DFT results

At the r2SCAN+rVV10 level, the etch step (*O)3SiF + HF(g) + NH3(g) → (*O)2SiF2 + *OH + NH3(g) (HF breaking the Si-O back bond, with NH3 as the proton's relay) on SiO2 (amorphous, free surface OH: 1.4 nm⁻²) (at the silicon atom that originally has one 1.58 Å Si-F bond and 1.62, 1.64 and 1.66 Å Si-O bonds, losing the 1.66 Å bond, 1.45 nm² per cell) (remark: one patch of a glass that a learned potential made; one site of one small amorphous model; the saddle covers only a later part of the step; the surface is metastable, as it has a lower form; so low a frequency is only rough) shows a lower limit for the imaginary reaction-coordinate frequency of the activated complex of 70 cm^-1.